{"formula": "H_fcc/Ru(0001) at θ_H = 1", "case": "surface Ru atom (bonded to 2 H and 9 Ru; level with the adsorbate-free surface's top heavy atom; one of 3 alike) beside reacted SiMe3(NEt2) (turned into C7H20NSi (with H from the slab, with no bond to the surface)), coverage 0.99 × 10¹⁴ cm⁻²", "xc": "r2SCAN on r2SCAN+rVV10 geometries", "remark": "other products may be lower", "ground-state q_Bader(Ru) [e]": 0.09, "Bader atomic charge q(Ru) in the core-hole final state, hole charge counted [e]": -0.21, "peak-to-peak variation of the initial-state ruthenium 3d5/2 shift among like atoms [eV]": 0.06}